Computed values

Formula & Symmetry & Case & Method & Remark & Formation energy E$_f$ [eV] \\
\hline
orthorhombic LuCoH$_3$ & Cmcm, No. 63 & neutral hydrogen-site vacancy (4-fold site), supercell size: 30 atoms, reference: pure elements & HSE06 & doubtful: it includes the strain energy of another functional's geometry & 1.0 \\
ZrS2 & C2/m & neutral S-on-Zr antisite (site 2 of 2), 36-atom cell, S-rich & HSE06 & doubtful: it includes the strain energy of another functional's geometry & 2.1 \\
hexagonal Ru$_5$Pt & P$\bar{6}$2m, No. 189 & neutral ruthenium-site vacancy (next to 2 Pt and 10 Ru), Ru-rich environment, 36 atoms per supercell & r2SCAN & - & 2.1 \\
InAl2N2As & Cm & neutral Al vacancy (site 1 of 4), 36-atom cell, from the pure elements & HSE06 & doubtful: it includes the strain energy of another functional's geometry & 3.2 \\